DFT results

CCSD(T)//ωB97X-D3(BJ) run on the gas-phase ligand exchange SnCl2 + Al(CH3)3 → Sn(CH3)Cl + Al(CH3)2Cl (remark: not checked against measurements) finished: reaction enthalpy at 298 K = -21.3 kJ/mol
r2SCAN ΔSCF run on InGaZnO₄ (amorphous, quench rate = 270 K/ps), hydroxyl's O at interstitial H (charge +1) (remark: a learned potential made the glass; without the cell's charged background, about 0.2 eV higher per unit of positive charge; some sites include a lasting rearrangement of the glass) finished: core-level O 1s binding-energy shift (relative to its element's mean in the defect-free film, mean over the 5 sites where it's bonded to 1 In and 2 Zn) = 1.48 eV
rev-vdW-DF2//r2SCAN+rVV10 run on amorphous HfO2 with 6.7 OH per nm², reaction C4H7O2* + H* → C3H8 + CO2* at a full inhibitor layer of butanoic acid (bound by nPrCOOH + OH* → C4H7O2* + H2O; 5.0 per nm²), 1.19 nm² cell (remark: r2SCAN+rVV10 missed its lab check on layers' densities and losses; a product that is written as adsorbed lies loose; one patch of a glass that a learned potential made; other bonds change too) finished: reaction energy (to the adsorbed products) = 1.19 eV, reaction energy (to the separated products) = 1.59 eV, desorption energy of the gaseous product = 0.40 eV
DFT (PBEsol) run on Si surface vacancy on ThSi₂-structured LaSi₂(112) with Si termination, ideal surface with the energetically preferred termination (remark: not checked against measurements; this ideal face wouldn't be stable in equilibrium) finished: effective formation energy (against the bulk, stoichiometric crystal at 300 °C) = 1.02 eV
rev-vdW-DF2 run on CH₃CH(CH₃)NCHCNC(CH₂)CH₃ on the (111) surface of nickel finished: shortest bond from adsorbate C to surface Ni = 1.87 Å, shortest bond from adsorbate N to surface Ni = 1.91 Å, longest C-C bond length within the adsorbate = 1.53 Å, longest C-N bond length within the adsorbate = 1.50 Å
LAK on r2SCAN geometries run on SiGe (F-43m) with N on 1.56% of the Ge sites (3.7×10²⁰ cm⁻³), ordered alloy, periodic array of neutral dopants, at the undoped r2SCAN lattice, site symmetry 3m, no spin-orbit coupling (remark: not checked against measurements) finished: calculated band gap of the undoped host = 1.111 eV, calculated gap between the doped cell's filled and empty bands (at the sampled k-points) = 0.571 eV
r2SCAN+rVV10 with HSE06 band edges run on tungstenite (tungsten disulfide) (P6₃/mmc, hexagonal), palladium interstitial (remark: a lower state may be missing; a further charge may be stable) finished: only stable charge = 0.00 e
CCSD(T)//ωB97X-D3(BJ) run on removal of OH from gaseous PtO(OH) to leave PtO (remark: not checked against measurements; some of this molecule's thresholds have a large triples correction; spin-contaminated) finished: bond dissociation energy at 0 K = 3.47 eV